Formula & Space group & System & Theory & Remark & Result \\
\hline
RhF(ads) on Si-precovered Rh(111) with an Si areal density of 15.9 × 10^14 cm⁻² & - & in-plane cell area 1.01 nm² & r²SCAN+rVV10//rev-vdW-DF2 & the same calculation in rev-vdW-DF2 missed its lab check on clean surfaces; the slab's lower magnetic state isn't used & ΔE$_f$ (vs. Rh(s), HF(g), H$_2$(g)) -0.83 eV; adsorption energy difference from the bare surface (positive if weaker) -1.85 eV \\
a-SiO$_2$ slab with 4.1 surface OH per nm² & - & reaction O-H* + Mo(NMe2)4 → O-Mo(NMe2)3* + HNMe2 (Mo(NMe2)4 = tetrakis(dimethylamido)molybdenum) at a full inhibitor layer of acetic acid (bound by AcOH + OH* → C2H3O2* + H2O; 3.4 per nm²), 10 Pa gas pressure, 1.45 nm² cell & transition-state theory on HSE06-D3(BJ)//r²SCAN+rVV10 & not checked against measurements; from a constrained structure, not a true saddle; one patch of a glass that a learned potential made; the slab has a lower form; with estimated vibrations & log10[k(250 °C)/s⁻¹] for the adsorbed precursor state reacting 2.2 \\
HfF$_4$ + CO dissociation channel of the isolated HfF$_4$(CO) molecule & - & - & r²SCAN-D4//ωB97X-D3(BJ) & not checked against measurements & 0 K bond dissociation energy 0.32 eV \\
wurtzite aluminum nitride & P6$_3$mc & cadmium replacing aluminum, direction-averaged, q = -1, n$_{def}$ = 1e20 cm⁻³, carrier-phonon scattering not included & PBEsol (partly with r²SCAN force constants) + T-matrix and Boltzmann transport & the same calculation in r2SCAN missed its lab check on dopants that give free carriers; the defect's scattering is probably a little low; from a small supercell, whose images affect the defect strongly & κ$_{ph}$ at 300 K for a 20 nm phonon-boundary scattering length 28.0 W/(m K); κ$_{ph}$ at 300 K for a 100 nm phonon-boundary scattering length 57.3 W/(m K); κ$_{ph}$ at 300 K for a 1000 nm phonon-boundary scattering length 86.2 W/(m K) \\